Computed values

tetragonal TiCuAl₄ [I4/mmm], W_{Ti} center, 1 out of 4 by HSE => mean density of states in a window of roughly ±0.4 eV centred on E_F 0.439 states/eV per atom